MnHg2Br6 (P-31m)
functional: r2SCAN+rVV10
formation energy from the elements: -0.75 eV per atom

ThOSe (P4/nmm)
functional: DFT (r2SCAN)
formation energy from the elements: -3.23 eV per atom

ZnSbI (Cmcm)
functional: rev-vdW-DF2
formation energy from the elements: -0.28 eV per atom

Sr3Al2O6 (R32)
functional: DFT (r2SCAN)
formation energy from the elements: -3.21 eV per atom
experiment: Sr3Al2O6 (Pa-3): formation enthalpy -3544.7 kJ/mol (298 K)

Pb7BeSn24Te32 (R3m)
functional: DFT (r2SCAN)
formation energy from the elements: -0.31 eV per atom

B2 AlPd
functional: DFT (PBEsol)
formation energy from the elements: -0.90 eV per atom
experiment: AlPd (phase not stated): formation enthalpy -39 kcal/mol (298 K)

KGd(CO3)2 (C2/c)
functional: r2SCAN+rVV10
formation energy from the elements: -2.33 eV per atom

Ta3Si2N (P4_132)
functional: DFT (r2SCAN)
formation energy from the elements: -0.54 eV per atom

Ti2HfGe (P4_2/n)
functional: DFT (r2SCAN)
formation energy from the elements: -0.48 eV per atom

BiRh3Mg2 (P-3m1)
functional: DFT (r2SCAN)
formation energy from the elements: -0.43 eV per atom

Au2GeTe2S (Cmc21)
functional: HSE06+D3
formation energy from the elements: 0.03 eV per atom

Sc4Sb3S (R-3m)
functional: r2SCAN+rVV10
formation energy from the elements: -1.34 eV per atom